DFT results

Crystal & Space group & Case & Method & Remark & Result \\
\hline
gas-phase DEA reaction RuCl2Br + e⁻ → RuClBr⁻ + Cl & - & - & ωB97M-V//ωB97X-D3(BJ) & not checked against measurements & thermochemical threshold energy at 0 K -0.44 eV \\
NiAl & Pm-3m & (111) surface, outer planes as cut: Al/Ni/Al/Ni at depths of 0.0/0.8/1.7/2.5 Å & RPBE//rev-vdW-DF2 & not checked against measurements & surface energy (at mid-range chemical potentials) 1.72 J/m2 \\
amorphous WO$_{3}$ slab with a surface OH density of 4.1 per nm², modeling the native oxide on tungsten & - & reaction Mo(C6H6)2 → Mo(C6H6)* + C6H6, 1.46 nm² cell & rev-vdW-DF2//r²SCAN+rVV10 & not checked against measurements; a structure isn't fully relaxed; may be too low, as electrons probably enter the slab's coarsely sampled conduction band; one patch of a glass that a learned potential made & reaction energy (from the separated reactants to the separated products) -0.24 eV \\
clean m-HfO$_{2}$($\bar{1}$11) & - & C atom (in C2H5S; bonded to 2 H, C and S) of reacted EtSH (split into C2H5S (on Hf) and H (on O)), coverage 0.76 per nm² & PBEsol ΔSCF on r²SCAN+rVV10 geometries & its lab check passed, but had no case like this; other products may be lower & core-level C 1s binding energy (from the vacuum level of the adsorbate-free surface, calibrated to one measured line) 290.11 eV \\
amorphous SiO$_{2}$ with 4.1 OH groups/nm² & - & W atom (in F4W; bonded to 4 F, and to 2 O of the surface) of the adsorbed product of the step O-H* + O-WF5* → (O)2WF4* + HF (earlier: WF6 binds at O-H and loses F as HF), coverage 0.69 per nm² & r²SCAN on r²SCAN+rVV10 geometries & one small patch, and a learned potential made the glass; the surface is metastable, as it has a lower form; the product may have lower forms; less sure, as electrons probably drifted into a level that the hole pulls down & Bader charge of W (with the core hole, counting its charge) 3.15 e; adsorbate's gain of Bader electrons with the core hole (which overstates the charge transfer) 0.66 \\
amorphous Al$_{2}$O$_{3}$ with 7.2 OH/nm² & - & inhibitor layer of 1-octanethiol (bound by OctSH + OH* → C8H17S* + H2O), 1.11 nm² cell & HSE06-D3(BJ)//r²SCAN+rVV10 & r2SCAN+rVV10 missed its lab check on layers' densities and losses; one patch of a glass that a learned potential made; the slab has a lower form & reaction energy per added molecule (from 0 to 0.9 per nm²) -0.57 eV; reaction energy per added molecule (from 0.9 to 1.8 per nm²) -0.35 eV; reaction energy per added molecule (from 1.8 to 2.7 per nm²) -0.37 eV; reaction energy per added molecule (from 2.7 to 3.6 per nm²) -0.15 eV \\
aqueous [Ir(NH3)3(H2O)3]³⁺ & - & octahedral, singlet & ωB97M-V/SMD//B3LYP-D4 with 12 explicit outer waters & - & total intrinsic atomic orbital charge on the outer waters 0.70 e \\
fluorine-terminated silicon (111) with one fluorine atom on every surface atom & - & band of the Si-F stretch of F bonded to Si (one mode per cell), 1.2 nm² cell & rev-vdW-DF2 & an idealized termination & harmonic wavenumber 859 cm-1 \\
cubic BAs & F$\bar{4}$3m & molybdenum at an interstitial site & r²SCAN with HSE06 band edges & a lower state may be missing; such peaks were too low in GaN & emission peak if radiative (electron capture at charge +1) 1.15 eV \\
the gas-phase dissociative ionization e⁻ + SnF2(NH2)2 → SnF(NH2)2 + F⁺ + 2 e⁻ & - & - & B2GP-PLYP-D3(BJ)//ωB97X-D3(BJ) & not checked against measurements & thermochemical threshold energy at 0 K 22.20 eV \\
Bi_Te defect in a free-standing 2H-MoTe$_{2}$ monolayer & - & - & dielectric-dependent range-separated hybrid r²SCAN & - & most stable charge with Fermi level in mid gap -1 e; highest stable charge 1 e; lowest stable charge -1 e \\
tetragonal (P42/nmc) ZrO2 with Ti on 3.12% of the cation sites & - & stress-free, one quasi-random Zr31TiO64 cell & DFT-LDA & the same calculation in r2SCAN+rVV10 missed its lab check & energy relative to the polar Pca21 phase 6.9 meV per formula unit \\
gaseous Si(nPr)(OMe)3 & - & name: trimethoxy(propyl)silane & ωB97M-V without VV10//ωB97X-D3(BJ) & - & dipole moment 1.01 D \\
S-substituted InP (F-43m, P-site dopant fraction 6.25%, dopant concentration 1.2×10²¹ cm⁻³) & - & periodic array of neutral dopants, at the undoped r2SCAN+rVV10 lattice, no spin-orbit coupling & LAK on r²SCAN geometries & the same calculation in HSE06 missed its lab check & calculated change in the band gap on doping (between the host-like band edges) -0.090 eV \\
OsAl & Pm$\bar{3}$m & nitrogen at an interstitial site, under 1 bar each of NH3 and H2, if no compound forms & r2SCAN meta-GGA & not checked against measurements & log10 of the solubility in N atoms per host atom (100 °C) -21.6; log10 of the solubility in N atoms per host atom (400 °C) -11.4; log10 of the solubility in N atoms per host atom (800 °C) -6.5 \\
the gas-phase dissociation FeH(CO)3 → FeH(CO)2 + CO & - & - & r²SCAN-D4//ωB97X-D3(BJ) & not checked against measurements; a ground state's spin is unsure & bond dissociation energy at 0 K 2.25 eV \\
free pair of neutral krypton and thallium atoms & - & lowest electronic state found, relative to the separate atoms & scalar-relativistic LDA & not checked against measurements; lacks spin-orbit coupling, which matters here & interaction energy (3 Å apart) -0.073 eV; interaction energy (3.25 Å apart) -0.123 eV; interaction energy (3.5 Å apart) -0.114 eV \\
a-InGaZnO$_{4}$ cooled at a rate of 270 × 10¹² K/s & - & O atom (neighbours In at 2.06 Å (which has 5 O), In at 2.06 Å (5 O), In at 2.10 Å (5 O); 3.3 Å from the defect) at an O vacancy (charge 0; the missing O was bonded to 2 In and 1 Ga; nearest metals Ga at 1.6 Å, In at 1.7 Å, In at 2.5 Å, In at 3.5 Å and In at 3.5 Å), 1 eV broadening, energy scale calibrated to ZnO's measured peak & r²SCAN with half a core hole & not checked against measurements; a learned potential made the glass & peak cross-section of the O K-edge absorption (1st of 4 peaks) 0.82 Mb; peak cross-section of the O K-edge absorption (2nd of 4 peaks) 0.79 Mb; peak cross-section of the O K-edge absorption (3rd of 4 peaks) 0.78 Mb; peak cross-section of the O K-edge absorption (4th of 4 peaks) 0.55 Mb \\
Mo & Im$\bar{3}$m & sulfur at an interstitial site, under 1 bar each of H2S and H2, if no compound forms & r2SCAN meta-GGA & not checked against measurements & log10 of the solubility in S atoms per host atom (100 °C) -58.5; log10 of the solubility in S atoms per host atom (400 °C) -33.6; log10 of the solubility in S atoms per host atom (800 °C) -21.9 \\
reaction hfac* + O* → CF3C(O)CC(CF3)O* + OH* on Ru(0001) & - & hfac: hexafluoroacetylacetonate & rev-vdW-DF2 & a much lower path may exist & C-H distance in the transition state (breaking bond) 1.47 Å; H-O distance in the transition state (forming bond) 1.16 Å; magnitude of the transition state's imaginary frequency (rigid slab) 1064 cm-1; net Bader charge on the adsorbate in the transition state -1.69 e; zero-point correction to the forward barrier -0.16 eV \\
gas-phase reaction Ir(acac)(cod) + H2 → IrH(cod) + Hacac & - & acac: acetylacetonato, cod: 1,5-cyclooctadiene & transition-state theory on PBE0-D3(BJ)//ωB97M-V & not checked against measurements; the saddle lies below the separated products; oxidative addition wasn't searched & log10 of the rate per molecule in s⁻¹ under 100 Pa of the co-reactant (200 °C) -8.2; log10 of the rate per molecule in s⁻¹ under 100 Pa of the co-reactant (300 °C) -4.7; log10 of the rate per molecule in s⁻¹ under 100 Pa of the co-reactant (400 °C) -3.0 \\
the reaction SiBrI2* → SiI2* + Br* on Si/Ti-terminated C54-TiSi2(131) (axes a < b < c) & - & - & harmonic transition-state theory on rev-vdW-DF2 & this method missed its lab check on barriers & log10 of the forward rate constant in s⁻¹ (200 °C) 10.9; log10 of the forward rate constant in s⁻¹ (300 °C) 11.1; log10 of the forward rate constant in s⁻¹ (400 °C) 11.3; log10 of the backward rate constant in s⁻¹ (300 °C, per site at unit coverages) 7.7 \\
H$_{2}$O on the (0001) surface of θ-TaN with a full NH layer in the positions of the next N & - & coverage 1.12 per nm², intact & RPA@PBEsol//r²SCAN+rVV10 & not checked against measurements; an idealized termination & adsorption energy (negative if bound) -0.21 eV \\
gas-phase reaction BF3(NHMe2) → BF3 + HNMe2 & - & - & PBE0-D3(BJ) & this method missed its lab check & bond dissociation enthalpy at 298 K 116.5 kJ/mol; reaction entropy at 298 K and 1 bar 169 J/(mol K) \\
vacant N site near the junction of Si$_{4}$O$_{5}$N$_{2}$ with the (001) surface of Si & - & 3.4 Å into the amorphous Si4O5N2 from interface 1, at a site bonded to 3 Si & r2SCAN meta-GGA & one site in one model; the defect moves or rebonds away from this site; includes a wider rearrangement of the stack; the same calculation in HSE06 missed its lab check & effective correlation energy U (charge 0) 0.10 eV \\
ZrO$_{2}$ with the monoclinic P21/c structure, Pb acceptors on 9.38% of the cation sublattice, O-site vacancies (4.69%) providing charge compensation & - & stress-free, one quasi-random Zr29Pb3O61 cell & r²SCAN+rVV10 & - & effective coordination number of Pb 5.2; mean bond length of Pb 2.397 Å; effective coordination number of Zr 6.4; mean bond length of Zr 2.133 Å; effective coordination number of O 3.3; mean bond length of O 2.140 Å \\
gas-phase dissociative electron attachment e⁻ + FeCp2 → FeCp + Cp⁻ & - & - & r²SCAN-D4//ωB97X-D3(BJ) & not checked against measurements; a ground state's spin is unsure & thermochemical threshold energy at 0 K 2.88 eV \\
ionization of [Ga(NO$_{3}$)(H$_{2}$O)$_{5}$]²⁺ in water to H⁺ and the conjugate base [Ga(NO$_{3}$)(OH)(H$_{2}$O)$_{4}$]⁺ & - & ligand, in any protonation state: nitrate & PBE0-D3(BJ)/SMD//B3LYP-D4 with 12 explicit outer waters & the same calculation in ωB97M-V/SMD missed its lab check; the method's mean absolute error on like measurements is 2.2 log units & pKa at 25 °C 2.7 \\
GaN & - & chromium substitutional on gallium, charge 0, spin 3/2, about C1 symmetry, nucleus: Ga with 4 N at 1.92 to 1.95 Å, 3.23 Å from the atom with the most spin & PBEsol on HSE06 geometries & the isotropic part lacks core polarization & isotropic ⁶⁹Ga hyperfine coupling a 46.6 MHz; axial ⁶⁹Ga hyperfine coupling b (A∥ = a + 2b) 1.28 MHz \\
[Cu(C$_{6}$H$_{5}$O)(H$_{2}$O)$_{5}$]+ in aqueous media & - & octahedral, doublet, ligand bound by 1 phenolic O; ligand, in any protonation state: phenolate & B3LYP-D4/C-PCM with no outer waters & - & O-H bond length of the most positive H 0.972 Å; zero-point energy 563.5 kJ/mol; coordination number of Cu 6 \\
reaction NiCp(NO)(g) + 2 SiH3N(CH3)2(g) → NiSi2(s) + CpH(g) + 2 CH3NCH2(g) + 7/2 H2(g) + NO(g) & - & - & optB88-vdW//rev-vdW-DF2 & this method missed its lab check, putting depositions too far uphill & electronic reaction energy 2.77 eV; reaction free energy with each gas at 1 bar (200 °C) -0.41 eV; reaction free energy with each gas at 1 bar (300 °C) -0.97 eV; reaction free energy with each gas at 1 bar (400 °C) -1.55 eV \\
gas-phase reaction Ba(NEtMe)2 → Ba(NEtMe) + NEtMe & - & - & a collision-limit estimate on ωB97M-V//PBE0-D3(BJ) & not checked against measurements & log10 of an upper bound on the high-pressure rate constant in s⁻¹ (200 °C) -10.1; log10 of an upper bound on the high-pressure rate constant in s⁻¹ (300 °C) -4.9; log10 of an upper bound on the high-pressure rate constant in s⁻¹ (400 °C) -1.3 \\